DFT results

r²SCAN run on F impurity at the bcc-Mo Σ13(510)[001] STGB, one solute atom per 0.76 nm² (remark: not checked against measurements) finished: free-surface segregation energy, ΔE_seg^FS, relative to substitutional solute in bulk Mo, for the lowest-energy site on either fracture surface (negative = segregation favored) = -5.76 eV
r²SCAN run on chlorine at the coincidence-lattice interface of molybdenum (110) with the nitrogen-terminated (0001) face of WC-type TaN, one solute atom per 1.05 nm², matched at 15:14 surface cells, rotated by 0.4°, TaN strained by 1.4% and -0.7% (remark: not checked against measurements; an idealized interface, with no sites tried inside the TaN; the fracture surfaces are metastable; the host has moments that may be an artifact) finished: free-surface segregation energy of a substitutional solute in molybdenum, segregated to the Mo fracture surface (negative if bound) = -6.71 eV
r²SCAN run on Nb impurity at the Mo(110)/bcc-Ta(110) coincidence-site-lattice interface, one solute atom per 0.63 nm², matched at 9:8 surface cells, rotated by 19.5°, Ta strained by 1.1% and 1.1% (remark: not checked against measurements; an idealized interface, with no sites tried inside the Ta; an atom of the conductor has entered the other material) finished: free-surface segregation energy of a substitutional solute in molybdenum, segregated to the Mo fracture surface (negative if bound) = -0.20 eV
r²SCAN run on Ti segregated to the coincidence interface between Mo(001) and TiN(001), one solute atom per 0.79 nm², matched at 8:9 surface cells, rotated by 45°, TiN strained by -0.7% and -0.7% (remark: not checked against measurements; an idealized interface, with no sites tried inside the TiN) finished: free-surface segregation energy of a substitutional solute in molybdenum, segregated to the Mo fracture surface (negative if bound) = -0.31 eV